Simulation summary

cubic Y2O3 (space group Ia-3), Al on Y's site next to a vacancy of O, charge 0, C1 symmetry, atom: the defect's Al, with 3 O as neighbours by r²SCAN -> single-atom spring constant k_max along the stiffest direction with all other atoms clamped 15.6 eV/Å², second-largest eigenvalue of the single-atom Hessian (all other atoms frozen) 14.3 eV/Å², self-force constant along the softest principal axis with the rest of the lattice frozen 8.54 eV/Å²
alpha-aluminium oxide, N–Ga defect pair (N_{O}–Ga_{Al}), charge -1, C1 symmetry, atom: the defect's N, with 3 Al and 1 Ga as neighbours by r²SCAN -> single-atom spring constant k_max along the stiffest direction with all other atoms clamped 39.6 eV/Å², second-largest eigenvalue of the single-atom Hessian (all other atoms frozen) 31.5 eV/Å², self-force constant along the softest principal axis with the rest of the lattice frozen 16.5 eV/Å²